Computed values

## PdCuSbSeS (space group Cmc21)
BEEF-vdW results
near-Fermi-level density of states (DOS, window half-width ≈ 0.2 eV): 0.492 states/eV per atom

## Gd3NbO7 (space group C2221), at 10 GPa
GGA-PBEsol results
unit-cell edge length a: 7.257 Å
b: 10.37 Å
unit cell dimension c: 7.415 Å
volumetric mass density: 8.053 g/cm³
mean nearest-neighbour (NN) spacing: 2.074 Å
minimum first-shell coordination distance d_min of Gd: 2.192 Å

## HfZrPdS6 (space group P1), +2% biaxial strain parallel to (010), zero out-of-plane strain
WC results
mh* (harmonic average over directions): 0.791 m_e

## Ir7Sn (space group Fm-3m)
GGA-PBEsol results
remark: without LO-TO splitting
ω_max(Γ): 225 1/cm

## CaIn5O8 (space group F-43m)
N12 results
volume per atom: 14.1 Å³/atom

## C13H10P4O5 (space group C2)
TASK results
remark: doubtful
average electron effective mass: 4.07 m_e

## HfAl2C2 (space group P3m1)
GGA-PBEsol results
formation enthalpy: -0.15 eV per atom

## C8H6N2S6 (space group P21/c), at 2 GPa
HSE06+D3 results
calculated VBM–CBM gap: 0.97 eV